| crystal | system | functional | remark | result |
|---|---|---|---|---|
| clean TiN(100) | C atom (bonded to 3 H and Ga; one of 2 alike) of intact adsorbed GaMe3, coverage 0.86 per nm² | PBEsol ΔSCF on r2SCAN+rVV10 geometries | not checked against measurements; the hole is probably overscreened in this small cell | core-level C 1s binding-energy shift (relative to C bonded to 3 H and Ga in gaseous GaMe3, after adding the adsorbate-free surface's work function) -2.20 eV |
| pristine Ru(0001) | C atom (in C3H9Si; bonded to 3 H and Si, and to Ru of the surface; one of 2 alike) of reacted SiMe3Cl (split into C3H9Si (on Ru) and Cl (on Ru)), coverage 0.99 per nm² | RPBE ΔSCF on r2SCAN+rVV10 geometries | not checked against measurements; other products may be lower | core-level C 1s binding-energy shift (relative to C bonded to 3 H and Si in gaseous SiMe3Cl, after adding the adsorbate-free surface's work function) -1.60 eV |
| am-InGaZnO4 with a surface OH concentration of 6.9 per nm² | C atom (bonded to H and 2 C; one of 3 alike) of intact adsorbed MgCp2, coverage 0.86 per nm² | r2SCAN ΔSCF on r2SCAN+rVV10 geometries | not checked against measurements; one small patch, and a learned potential made the glass; the surface is metastable, as it has a lower form; partly dissociated, with a bond stretched by over 18%; a bond of the surface opens | core-level C 1s binding-energy shift (relative to C bonded to H, 2 C and Mg in gaseous MgCp2) -1.33 eV; initial-state part of the C 1s shift (relative to C bonded to H, 2 C and Mg in gaseous MgCp2) -0.05 eV; final-state (screening) part of the C 1s shift (relative to C bonded to H, 2 C and Mg in gaseous MgCp2) -1.28 eV |
| bare RuAl(110) | C atom (bonded to 3 H and Si; one of 3 alike) of intact adsorbed SiMe3(OH), coverage 1.00 per nm² | PBEsol ΔSCF on r2SCAN+rVV10 geometries | not checked against measurements; the hole is probably overscreened in this small cell; a charge-transfer final state, so the main line may lie higher | core-level C 1s binding-energy shift (relative to C bonded to 3 H and Si in gaseous SiMe3(OH), after adding the adsorbate-free surface's work function) 0.07 eV |
| a-Si3N4 with 4.3 NH2/nm² and 4.3 NH/nm² | C atom (bonded to 3 H and N; one of 8 alike) of intact adsorbed Mo(NMe2)4, coverage 0.86 per nm² | HSE06 ΔSCF on r2SCAN+rVV10 geometries | not checked against measurements; one small patch, and a learned potential made the glass; the surface is metastable, as it has a lower form; partly dissociated, with a bond stretched by over 18%; a bond of the surface opens | core-level C 1s binding-energy shift (relative to C bonded to 3 H and N in gaseous Mo(NMe2)4) -0.61 eV |
| am-SiO2 with a surface OH concentration of 4.1 per nm² | C atom (in C6H14NSi; bonded to 3 H and Si; one of 2 alike) of the adsorbed product of the step O-H* + SiMe3(NC4H8) → O-SiMe2(NC4H8)* + CH4, coverage 0.69 per nm² | r2SCAN ΔSCF on r2SCAN+rVV10 geometries | not checked against measurements; one small patch, and a learned potential made the glass; the surface is metastable, as it has a lower form; the product may have lower forms | core-level C 1s binding-energy shift (relative to C bonded to 3 H and Si in gaseous SiMe3(NC4H8)) 0.29 eV; initial-state part of the C 1s shift (relative to C bonded to 3 H and Si in gaseous SiMe3(NC4H8)) 0.83 eV; final-state (screening) part of the C 1s shift (relative to C bonded to 3 H and Si in gaseous SiMe3(NC4H8)) -0.54 eV |
| pristine Al(111) | C atom (in C2H6N; bonded to 3 H and N; one of 2 alike) of the adsorbed product of the step SiMe3* → SiMe2* + Me* (earlier: SiMe3(NMe2) dissociates at its bond to NMe2), coverage 0.91 per nm² | RPBE ΔSCF on r2SCAN+rVV10 geometries | not checked against measurements; the product may have lower forms | core-level C 1s binding-energy shift (relative to C bonded to 3 H and N in gaseous SiMe3(NMe2), after adding the adsorbate-free surface's work function) -1.38 eV |
| Si(100)-(2×1) with two H atoms per dimer, one at each end | C atom (in C6H15O3Si; bonded to 3 H and C; one of 3 alike) of the adsorbed product of the step Si-H* + Si(OEt)4 → Si-Si(OEt)3* + EtOH, coverage 0.85 per nm² | r2SCAN ΔSCF on r2SCAN+rVV10 geometries | not checked against measurements; the product may have lower forms | core-level C 1s binding-energy shift (relative to C bonded to 3 H and C in gaseous Si(OEt)4) -0.62 eV; initial-state part of the C 1s shift (relative to C bonded to 3 H and C in gaseous Si(OEt)4) 0.42 eV; final-state (screening) part of the C 1s shift (relative to C bonded to 3 H and C in gaseous Si(OEt)4) -1.04 eV |